Q: What does rev-vdW-DF2 give for the reaction cyclo[CCHCHCHCHCH]* + O* → cyclo[CCCHCHCHCH]* + OH* on Ru(10-11)?
A: The C-H distance in the transition state (breaking bond) is 1.60 Å, the H-O distance in the transition state (forming bond) is 1.32 Å, the magnitude of the transition state's imaginary frequency (rigid slab) is 1648 cm-1, the net Bader charge on the adsorbate in the transition state is -1.37 e and the zero-point correction to the forward barrier is -0.14 eV.

Q: What does rev-vdW-DF2 give for CH4* → CH3* + H* on Rh(211)?
A: The C-H distance in the transition state (breaking bond) is 1.56 Å, the magnitude of the transition state's imaginary frequency (rigid slab) is 772 cm-1, the net Bader charge on the adsorbate in the transition state is -0.05 e and the zero-point correction to the forward barrier is -0.13 eV.

Task: estimate the rev-vdW-DF2 result for dissociation of adsorbed CHOH into COH* and H* on Si-terminated t-WSi2(112) (tetragonal).
Answer: C-H distance in the transition state (breaking bond) 1.56 Å, magnitude of the transition state's imaginary frequency (rigid slab) 708 cm-1, net Bader charge on the adsorbate in the transition state -1.48 e and zero-point correction to the forward barrier -0.15 eV

Q: What does rev-vdW-DF2 give for the reaction CH2C(O)CHC(CH2)O* + O* → CH2C(O)CHC(CH)O* + OH* on Mo(321)?
A: The C-H distance in the transition state (breaking bond) is 1.63 Å, the H-O distance in the transition state (forming bond) is 1.10 Å, the magnitude of the transition state's imaginary frequency (rigid slab) is 429 cm-1, the net Bader charge on the adsorbate in the transition state is -2.90 e and the zero-point correction to the forward barrier is -0.15 eV.

Task: estimate the rev-vdW-DF2 result for the reaction Cu(hfac)2* + O* → Cu(CF3C(O)CC(CF3)O)(hfac)* + OH* on Cu(111) (hfac: hexafluoroacetylacetonate).
Answer: C-H distance in the transition state (breaking bond) 1.42 Å, H-O distance in the transition state (forming bond) 1.24 Å, magnitude of the transition state's imaginary frequency (rigid slab) 1331 cm-1, net Bader charge on the adsorbate in the transition state -1.83 e and zero-point correction to the forward barrier -0.18 eV

Q: What does rev-vdW-DF2 give for CH2C(O)CHCHCHCH* → CHCHCHCHC(CH)O* + H* on Ir(211)?
A: The C-H distance in the transition state (breaking bond) is 1.43 Å, the magnitude of the transition state's imaginary frequency (rigid slab) is 751 cm-1, the net Bader charge on the adsorbate in the transition state is -0.66 e and the zero-point correction to the forward barrier is -0.13 eV.

Q: What does rev-vdW-DF2 give for the decomposition of chemisorbed or physisorbed CH3C(CH)CH to surface-bound CH3C(C)CH and H on Al/Sc-terminated Al3Sc(111)?
A: The C-H distance in the transition state (breaking bond) is 1.57 Å, the magnitude of the transition state's imaginary frequency (rigid slab) is 1205 cm-1, the net Bader charge on the adsorbate in the transition state is -2.83 e and the zero-point correction to the forward barrier is -0.20 eV.

Task: estimate the rev-vdW-DF2 result for the reaction CH2CH* → C2H2* + H* on Si-terminated MnP-type RhSi(011) (axes b < a < c).
Answer: C-H distance in the transition state (breaking bond) 1.76 Å, magnitude of the transition state's imaginary frequency (rigid slab) 602 cm-1, net Bader charge on the adsorbate in the transition state -1.45 e and zero-point correction to the forward barrier -0.15 eV

Task: estimate the rev-vdW-DF2 result for the reaction Cu(iPr-amd)* → Cu(CH3CH(CH2)NC(CH3)NCH(CH3)CH3)* + H* on Al-terminated θ-CuAl2(001) precovered with 6.6 CH3 per nm² (1.83 nm² cell, iPr-amd: N,N'-diisopropylacetamidinate) (remark: the surface itself rearranges; the layer rearranges into a higher form than its reference, and a lower one may exist).
Answer: C-H distance in the transition state (breaking bond) 1.57 Å, magnitude of the transition state's imaginary frequency (rigid slab) 1183 cm-1, net Bader charge on the adsorbate in the transition state -1.53 e and zero-point correction to the forward barrier -0.20 eV

Q: What does rev-vdW-DF2 give for the reaction iPr-amd* → CH3CH(CH3)NC(CH2)NCH(CH3)CH3* + H* on Si-terminated NiSi2(111) (iPr-amd: N,N'-diisopropylacetamidinate)?
A: The C-H distance in the transition state (breaking bond) is 1.48 Å, the magnitude of the transition state's imaginary frequency (rigid slab) is 907 cm-1, the net Bader charge on the adsorbate in the transition state is -1.53 e and the zero-point correction to the forward barrier is -0.22 eV.

Q: What does rev-vdW-DF2 give for the CH2CHC(O)CHCCHC + O → CHCHC(O)CHCCHC + OH reaction with all species adsorbed on Ni(111)?
A: The C-H distance in the transition state (breaking bond) is 1.46 Å, the H-O distance in the transition state (forming bond) is 1.23 Å, the magnitude of the transition state's imaginary frequency (rigid slab) is 1562 cm-1, the net Bader charge on the adsorbate in the transition state is -2.06 e and the zero-point correction to the forward barrier is -0.16 eV.

Q: What does rev-vdW-DF2 give for the reaction Ir(C2H4)2(Cp)* → Ir(cyclo[CCHCHCHCH])(C2H4)2* + H* on Al/Ir-terminated IrAl(110)?
A: The C-H distance in the transition state (breaking bond) is 1.47 Å, the magnitude of the transition state's imaginary frequency (rigid slab) is 486 cm-1, the net Bader charge on the adsorbate in the transition state is -0.06 e and the zero-point correction to the forward barrier is -0.15 eV.

Q: What does rev-vdW-DF2 give for the reaction TaCp2* → Ta(cyclo[CCHCHCHCH])(Cp)* + H* on Si-terminated TaSi2(10-12) (remark: the surface itself rearranges)?
A: The C-H distance in the transition state (breaking bond) is 1.45 Å, the magnitude of the transition state's imaginary frequency (rigid slab) is 954 cm-1, the net Bader charge on the adsorbate in the transition state is 0.06 e and the zero-point correction to the forward barrier is -0.11 eV.

Q: What does rev-vdW-DF2 give for the decomposition of chemisorbed or physisorbed CH2CHCH2 to surface-bound CH2CHCH and H on Al/Co-terminated CoAl(110)?
A: The C-H distance in the transition state (breaking bond) is 1.72 Å, the magnitude of the transition state's imaginary frequency (rigid slab) is 727 cm-1, the net Bader charge on the adsorbate in the transition state is -0.85 e and the zero-point correction to the forward barrier is -0.16 eV.

Task: estimate the rev-vdW-DF2 result for the formation of CH3CCH* and an adsorbed hydrogen atom from CH3CCH2* on silicon-terminated C49-type TiSi2(021) (Miller indices for a < c < b).
Answer: C-H distance in the transition state (breaking bond) 1.61 Å, magnitude of the transition state's imaginary frequency (rigid slab) 892 cm-1, net Bader charge on the adsorbate in the transition state -1.82 e and zero-point correction to the forward barrier -0.19 eV

Task: estimate the rev-vdW-DF2 result for loss of one H atom from adsorbed CHNH to the surface, forming CNH* and H*, on Si-terminated CoSi2(111) (remark: the barrier may be too low, as DFT didn't follow the whole path).
Answer: C-H distance in the transition state (breaking bond) 1.51 Å, magnitude of the transition state's imaginary frequency (rigid slab) 679 cm-1, net Bader charge on the adsorbate in the transition state -1.35 e and zero-point correction to the forward barrier -0.17 eV

Q: What does rev-vdW-DF2 give for the reaction Ni(iPr-dad)* → Ni(CH3CH(CH3)NCHCHNC(CH3)CH3)* + H* on Ni/Si-terminated NiSi(111) (iPr-dad: 1,4-diisopropyl-1,4-diazabutadiene) (remark: the barrier may be far too high, as the path may not begin at the reactant's lowest pose)?
A: The C-H distance in the transition state (breaking bond) is 1.56 Å, the magnitude of the transition state's imaginary frequency (rigid slab) is 612 cm-1, the net Bader charge on the adsorbate in the transition state is -1.49 e and the zero-point correction to the forward barrier is -0.19 eV.

Q: What does rev-vdW-DF2 give for the CH2C + O → CHC + OH reaction with all species adsorbed on W(110) (remark: a lower path, on which other bonds change too, may exist)?
A: The C-H distance in the transition state (breaking bond) is 1.53 Å, the H-O distance in the transition state (forming bond) is 1.18 Å, the magnitude of the transition state's imaginary frequency (rigid slab) is 1251 cm-1, the net Bader charge on the adsorbate in the transition state is -2.09 e and the zero-point correction to the forward barrier is -0.11 eV.

Q: What does rev-vdW-DF2 give for the reaction cod* → cyclo[CCH2CH2CHCHCH2CH2CH]* + H* on Si-terminated IrSi(011) (axes b < a < c) (cod: 1,5-cyclooctadiene)?
A: The C-H distance in the transition state (breaking bond) is 1.94 Å, the magnitude of the transition state's imaginary frequency (rigid slab) is 391 cm-1, the net Bader charge on the adsorbate in the transition state is -1.31 e and the zero-point correction to the forward barrier is -0.17 eV.

Q: What does rev-vdW-DF2 give for the decomposition of chemisorbed or physisorbed C2H4 to surface-bound CH2CH and H on N/Ti-terminated TiN(100)?
A: The C-H distance in the transition state (breaking bond) is 1.53 Å, the magnitude of the transition state's imaginary frequency (rigid slab) is 1049 cm-1, the net Bader charge on the adsorbate in the transition state is -0.18 e and the zero-point correction to the forward barrier is -0.15 eV.

Task: estimate the rev-vdW-DF2 result for the reaction CH2NH2* → CHNH2* + H* on Sc/Si-terminated ScSi(010) (axes c < a < b).
Answer: C-H distance in the transition state (breaking bond) 1.93 Å, magnitude of the transition state's imaginary frequency (rigid slab) 847 cm-1, net Bader charge on the adsorbate in the transition state -1.02 e and zero-point correction to the forward barrier -0.22 eV